tetragonal LaAu<sub>3</sub>In<sub>4</sub> (P4/mmm, tetragonal), platinum-for-gold substitution (5-fold site), on 1 of 12 sublattice sites; r²SCAN; lattice constant a: 4.525 Å; lattice constant c: 9.273 Å; mean distance from the doped site to its 5 nearest neighbours: 2.722 Å; change in volume per atom: -0.396 %